| compound | symmetry | system | method | d_NN(O–Mg) at q = +1 [angstrom] | oxygen displacement from the lattice site in the +1 charge state [angstrom] | d_NN(O–Mg) at q = -1 [angstrom] | oxygen displacement from the lattice site in the -1 charge state [angstrom] |
|---|---|---|---|---|---|---|---|
| rutile MgF2 | P42/mnm | O on F's site | HSE06 hybrid DFT | 2.10 | 0.44 | 1.86 | 0.01 |